interstitial C at the coincidence interface of tetragonal MoSi2(110) with N-terminated wurtzite AlN(000-1), solute coverage 1 atom per 0.71 nm², 4:9 coincidence cell, 0.1° rotation, AlN strained -2.8% and -3.1%
functional: r²SCAN
remark: not checked against measurements; an idealized interface, with no sites tried inside the AlN
E_seg at the most stable site, relative to a bulk MoSi₂ interstitial site (negative = bound): -3.69 eV

interstitial O at the (211) twin boundary in C11b MoSi2, one solute atom per 0.85 nm²
functional: GGA-PBEsol
remark: not checked against measurements
E_seg at the most stable site, relative to a bulk MoSi₂ interstitial site (negative = bound): -1.79 eV

interstitial O at the coincidence interface of tetragonal MoSi2(110) with N-terminated WC-type TaN(0001), one solute atom per 0.71 nm², matched at 4:9 surface cells, rotated by 0.1°, TaN strained by 2.8% and 2.5%
functional: GGA-PBEsol
remark: not checked against measurements; an idealized interface, with no sites tried inside the TaN
E_seg at the most stable site, relative to a bulk MoSi₂ interstitial site (negative = bound): -4.05 eV

interstitial O at the metastable form of the coincidence interface of tetragonal MoSi2(110) with O-terminated α-quartz SiO2(0001), one solute atom per 1.59 nm², matched at 9:7 surface cells, rotated by 19°, SiO2 strained by 4.4% and 4%
functional: r²SCAN
remark: not checked against measurements; an idealized interface, with no sites tried inside the SiO2; the partner has distorted; the clean interface may be only metastable; the host has moments that may be an artifact
E_seg at the most stable site, relative to a bulk MoSi₂ interstitial site (negative = bound): -5.34 eV

interstitial N at the coincidence interface of tetragonal MoSi2(110) with two sheets of graphene, one solute per 0.71 nm² of interface, 4:13 surface-cell match, rotation angle 13.9°, graphene under 2.1% and 1.8% in-plane strain
functional: RPBE+D4
remark: not checked against measurements; an idealized interface, with no sites tried inside the graphene
E_seg at the most stable site, relative to a bulk MoSi₂ interstitial site (negative = bound): -4.15 eV

interstitial O at the coincidence interface of tetragonal MoSi2(110) with bcc Ta(110), one solute per 1.06 nm² of interface, lattice-matched at 3:7 surface cells with a 24.7° twist, mismatch strain of 1.4% and -3.1% taken up by Ta
functional: GGA-PBEsol
remark: not checked against measurements; an idealized interface, with no sites tried inside the Ta
E_seg at the most stable site, relative to a bulk MoSi₂ interstitial site (negative = bound): -4.77 eV

interstitial H at the coincidence interface of tetragonal MoSi2(110) with Ti-terminated TiN(111), one solute atom per 0.71 nm², matched at 4:9 surface cells, rotated by 0.1°, TiN strained by 0.9% and 0.6%
functional: GGA-PBEsol
remark: not checked against measurements; an idealized interface, with no sites tried inside the TiN
E_seg at the most stable site, relative to a bulk MoSi₂ interstitial site (negative = bound): -1.31 eV

interstitial O at the coincidence interface of tetragonal MoSi2(110) with Ti(0001), one solute per 0.71 nm² of interface, lattice-matched at 4:9 surface cells with a 0.1° twist, mismatch strain of 2.8% and 2.5% taken up by Ti
functional: r²SCAN
remark: not checked against measurements; an idealized interface, with no sites tried inside the Ti
E_seg at the most stable site, relative to a bulk MoSi₂ interstitial site (negative = bound): -6.00 eV

interstitial N at the coincidence interface of tetragonal MoSi2(110) with Ru(0001), one solute per 1.24 nm² of interface, lattice-matched at 7:19 surface cells with a 4.2° twist, mismatch strain of 1.6% and 1.3% taken up by Ru
functional: RPBE
remark: not checked against measurements; an idealized interface, with no sites tried inside the Ru
E_seg at the most stable site, relative to a bulk MoSi₂ interstitial site (negative = bound): -2.20 eV

F_i at the t-MoSi₂(110)/3C-SiC(111) CSL interface (Si-terminated SiC), most stable interstitial site, one solute atom per 0.71 nm², matched at 4:9 surface cells, rotated by 0.1°, SiC strained by -2% and -2.3%
functional: r²SCAN
remark: not checked against measurements; an idealized interface, with no sites tried inside the SiC
segregation energy, E_seg, with the solute at an interstitial site in bulk MoSi₂ as reference (negative for attraction): -4.80 eV